Q: What does transition-state theory on optB88-vdW//r²SCAN+rVV10 give for the reaction C2H5O* → C2H5* + O* at a full inhibitor layer of ethanol (bound by EtOH → C2H5O* + ½ H2; 6.7 per nm²) on bare W(110) (1.48 nm² cell) (remark: r2SCAN+rVV10 missed its lab check on layers' densities and losses; a lower path may exist; the products may lie far above their lowest places)?
A: The log10 of the rate constant of the reverse reaction in s⁻¹ at 250 °C is -4.9.

Q: What does transition-state theory on ωB97M-V//r²SCAN+rVV10 give for the reaction B2H6 → B2H6* (in which its B-H bond parts) on amorphous Si3N4 with surface densities of 4.3 NH2 and 4.3 NH per nm² (in-plane cell area 1.16 nm², pressure of the gas 10 Pa) (remark: r2SCAN+rVV10 missed its lab check on sticking probabilities; its edge-sharing tetrahedra may be unusually reactive; one patch of a glass that a learned potential made; other bonds change too; the slab has a lower form)?
A: The log10 of the rate constant of the reverse reaction in s⁻¹ at 250 °C is 6.4.

Task: estimate the transition-state theory on optB88-vdW//r²SCAN+rVV10 result for the reaction Ta(NMe2)5 → C10H29N5Ta* + H* (by C-H scission; Ta(NMe2)5 = pentakis(dimethylamido)tantalum) at a full inhibitor layer of acetylacetone (enol) (bound by Hacac → C5H7O2* + ½ H2; 2.7 per nm²), less one molecule per cell, on bare Cu(111) (1.48 nm² cell, gas at 10 Pa) (remark: not checked against measurements; a product has no bond to the surface, and might desorb; an unconfirmed saddle; the inhibitors move aside, over an unknown barrier; with estimated vibrations).
Answer: log10 of the rate constant of the reverse reaction in s⁻¹ at 250 °C 10.3

Task: estimate the transition-state theory on rev-vdW-DF2//r²SCAN+rVV10 result for the reaction O-H* + MoOCl4 → O-MoOCl3* + HCl at a full inhibitor layer of bis(dimethylamino)dimethylsilane (bound by SiMe2(NMe2)2 + H* → SiC4H12N* + C2H7N; 2.1 per nm²) on amorphous SiO2 surface bearing 4.1 OH groups per nm² (in-plane cell area 1.45 nm², pressure of the gas 10 Pa) (remark: not checked against measurements; one patch of a glass that a learned potential made; the slab has a lower form; with estimated vibrations).
Answer: log10 of the rate constant of the reverse reaction in s⁻¹ at 400 °C 11.0 and base-10 logarithm of the reactive sticking coefficient, 400 °C -9.0

Task: estimate the transition-state theory on optB88-vdW//r²SCAN+rVV10 result for the reaction O-H* + HfCp(NMe2)3 → O-Hf(C5H5)(NMe2)2* + HNMe2 (HfCp(NMe2)3 = (cyclopentadienyl)tris(dimethylamido)hafnium) on hydroxylated monoclinic ZrO2(-111) facet bearing 4.5 bridging OH groups per square nanometer (in-plane cell area 1.33 nm², pressure of the gas 10 Pa) (remark: r2SCAN+rVV10 missed its lab check on sticking probabilities; a lower, reacted state exists).
Answer: log10 of the rate constant of the reverse reaction in s⁻¹ at 250 °C -11.4 and base-10 logarithm of the reactive sticking coefficient, 250 °C 0.0

Q: What does transition-state theory on r²SCAN+rVV10 give for the reaction HfI4 → HfI3* + I* at a full inhibitor layer of trimethoxy(propyl)silane (bound by Si(nPr)(OMe)3 → SiC6H15O3* + ½ H2; 1.9 per nm²) on bare Ru(0001) surface (in-plane cell area 1.57 nm², pressure of the gas 10 Pa) (remark: not checked against measurements; from a constrained structure, not a true saddle; other bonds change too; the inhibitors move aside, over an unknown barrier; the top may be a constrained point on the way into the layer; with estimated vibrations)?
A: The log10 of the rate constant of the reverse reaction in s⁻¹ at 250 °C is -8.9.

Task: estimate the transition-state theory on optB88-vdW//r²SCAN+rVV10 result for the reaction MoO2Cl2 → MoO2Cl* + Cl* at a full inhibitor layer of bis(dimethylamino)dimethylsilane (bound by SiMe2(NMe2)2 → SiC6H17N2* + ½ H2; 2.0 per nm²) on bare Mo(110) surface (in-plane cell area 1.54 nm², pressure of the gas 10 Pa) (remark: not checked against measurements; from a constrained structure, not a true saddle; the inhibitors move aside, over an unknown barrier; the top may be a constrained point on the way into the layer; with estimated vibrations).
Answer: log10 of the rate constant of the reverse reaction in s⁻¹ at 400 °C -11.3 and base-10 logarithm of the reactive sticking coefficient, 400 °C 0.0

Q: What does transition-state theory on HSE06-D3(BJ)//r²SCAN+rVV10 give for the reaction O-H* + WCl5 → O-WCl4* + HCl at a full inhibitor layer of acetylacetone (enol) (bound by Hacac + OH* → C5H7O2* + H2O; 3.6 per nm²), less one molecule per cell, on amorphous Al2O3 with 7.2 OH per nm² (1.11 nm² cell, gas at 10 Pa) (remark: not checked against measurements; a product has no bond to the surface, and might desorb; a surface atom is drawn up, over an unknown barrier; from a constrained structure, not a true saddle; one patch of a glass that a learned potential made; the slab has a lower form; the top may be a constrained point on the way into the layer; with estimated vibrations)?
A: The log10 of the rate constant of the reverse reaction in s⁻¹ at 400 °C is 2.0.

Q: What does transition-state theory on HSE06-D3(BJ)//r²SCAN+rVV10 give for the reaction [C2H3O2]* + Hf(MeCp)2Me2 → Me* + [C2H3O2]Hf(MeCp)2Me* (Hf(MeCp)2Me2 = dimethylbis(methylcyclopentadienyl)hafnium) at a full inhibitor layer of acetic acid (bound by AcOH + OH* → C2H3O2* + H2O; 6.7 per nm²) on amorphous HfO2 surface bearing 6.7 OH groups per nm² (in-plane cell area 1.19 nm², pressure of the gas 10 Pa) (remark: not checked against measurements; from a constrained structure, not a true saddle; one patch of a glass that a learned potential made; other bonds change too; with estimated vibrations)?
A: The log10 of the rate constant of the reverse reaction in s⁻¹ at 250 °C is 9.0.

Task: estimate the transition-state theory on rev-vdW-DF2//r²SCAN+rVV10 result for the reaction O-H* + MoOCl4 → O-MoOCl3* + HCl on amorphous Ta2O5 surface bearing 4.7 OH groups per nm² (in-plane cell area 1.27 nm², pressure of the gas 10 Pa) (remark: this method missed its lab check on sticking probabilities; a lower path may exist; a proton moves first, over the path's highest saddle; one patch of a glass that a learned potential made; other bonds change too; the slab has a lower form).
Answer: log10 of the rate constant of the reverse reaction in s⁻¹ at 250 °C 6.9 and base-10 logarithm of the reactive sticking coefficient, 250 °C 0.0

Q: What does transition-state theory on HSE06-D3(BJ)//r²SCAN+rVV10 give for the reaction O-H* + hexyne → O-(hexyne·H)* (hexyne = 3-hexyne) on amorphous MoO3 with 4.1 OH per nm² (a model of molybdenum's native oxide) (1.46 nm² cell, gas at 10 Pa) (remark: r2SCAN+rVV10 missed its lab check on sticking probabilities; a structure isn't fully relaxed; one patch of a glass that a learned potential made)?
A: The log10 of the rate constant of the reverse reaction in s⁻¹ at 250 °C is -4.5.

Task: estimate the transition-state theory on optB88-vdW//r²SCAN+rVV10 result for the reaction Ru(dmbd)(CO)3 → Ru(dmbd)(CO)2* + CO* (Ru(dmbd)(CO)3 = tricarbonyl(2,3-dimethylbutadiene)ruthenium) at a full inhibitor layer of ethanol (bound by EtOH → C2H5O* + ½ H2; 6.7 per nm²), less one molecule per cell, on clean (100) surface of TiN (in-plane cell area 1.78 nm², pressure of the gas 10 Pa) (remark: not checked against measurements; with estimated vibrations).
Answer: log10 of the rate constant of the reverse reaction in s⁻¹ at 250 °C 4.0

Task: estimate the transition-state theory on rev-vdW-DF2//r²SCAN+rVV10 result for the reaction O-H* + Mo(PhEt)2 → O-Mo(PhEt)(PhEt·H)* (Mo(PhEt)2 = bis(ethylbenzene)molybdenum) on amorphous TiO2 surface bearing 4.1 OH groups per nm² (in-plane cell area 1.46 nm², pressure of the gas 10 Pa) (remark: this method missed its lab check on sticking probabilities; a lower path may exist; a spin crossing wasn't calculated; a structure isn't fully relaxed; its electronic state is in doubt; one patch of a glass that a learned potential made; the path was followed in a higher electronic state).
Answer: log10 of the rate constant of the reverse reaction in s⁻¹ at 250 °C 3.5

Q: What does transition-state theory on rev-vdW-DF2//r²SCAN+rVV10 give for the reaction O-H* + MoOF4 → O-MoOF3* + HF on model native oxide of Cu: Cu2O(100), bridging OH coverage 5.6 per nm² (in-plane cell area 1.43 nm², pressure of the gas 10 Pa) (remark: this method missed its lab check on sticking probabilities; a lower path may exist)?
A: The log10 of the rate constant of the reverse reaction in s⁻¹ at 250 °C is 9.1 and the base-10 logarithm of the reactive sticking coefficient, 250 °C is -0.1.

Task: estimate the transition-state theory on rev-vdW-DF2//r²SCAN+rVV10 result for the reaction Ru(EtCp)2 → C14H17Ru* + H* (by C-H scission; Ru(EtCp)2 = bis(ethylcyclopentadienyl)ruthenium) at a full inhibitor layer of aniline (bound by aniline → C6H6N* + ½ H2; 3.4 per nm²) on bare WC(0001), ending in W (in-plane cell area 0.88 nm², pressure of the gas 10 Pa) (remark: not checked against measurements; an unconfirmed saddle; other bonds change too; with estimated vibrations).
Answer: log10 of the rate constant of the reverse reaction in s⁻¹ at 250 °C 8.0 and base-10 logarithm of the reactive sticking coefficient, 250 °C -9.6

Q: What does transition-state theory on optB88-vdW//r²SCAN+rVV10 give for the reaction [C2H3O2]* + MoCl5 → Cl* + [C2H3O2]MoCl4* at a full inhibitor layer of acetic acid (bound by AcOH → C2H3O2* + ½ H2; 6.8 per nm²) on bare Co(0001) surface (in-plane cell area 1.47 nm², pressure of the gas 10 Pa) (remark: not checked against measurements; a chelated product may be lower; a product has no bond to the surface, and might desorb; an unconfirmed saddle; each molecule is taken to wait as the bound ion; with estimated vibrations)?
A: The log10 of the rate constant of the reverse reaction in s⁻¹ at 400 °C is -3.3.

Q: What does transition-state theory on rev-vdW-DF2//r²SCAN+rVV10 give for the reaction O-H* + Mo(NMe2)4 → O-Mo(NMe2)3* + HNMe2 (Mo(NMe2)4 = tetrakis(dimethylamido)molybdenum) on wurtzite-structure (B4) CoO(0001) with 5.7 bridging OH per nm², standing in for the native oxide of cobalt (in-plane cell area 1.40 nm², pressure of the gas 10 Pa) (remark: this method missed its lab check on sticking probabilities; a spin crossing wasn't calculated; this method nearly closes the oxide's gap)?
A: The log10 of the rate constant of the reverse reaction in s⁻¹ at 250 °C is 4.7 and the base-10 logarithm of the reactive sticking coefficient, 250 °C is 0.0.

Task: estimate the transition-state theory on r²SCAN+rVV10 result for the reaction [C4H9S]* + HfCl4 → Cl* + [C4H9S]HfCl3* at a full inhibitor layer of butanethiol (bound by BuSH → C4H9S* + H*; 4.4 per nm²) on bare NiSi(010) slab cut from the Pnma cell with b as its shortest edge (in-plane cell area 1.13 nm², pressure of the gas 10 Pa) (remark: not checked against measurements; other bonds change too; the slab has a lower form; with estimated vibrations).
Answer: log10 of the rate constant of the reverse reaction in s⁻¹ at 250 °C 3.1

Q: What does transition-state theory on r²SCAN+rVV10 give for the reaction MoO2Cl2 → MoO2Cl* + Cl* on bare Ir(111) (1.02 nm² cell, gas at 10 Pa) (remark: this method missed its lab check on sticking probabilities; a higher saddle may lie on the way)?
A: The log10 of the rate constant of the reverse reaction in s⁻¹ at 250 °C is 10.6.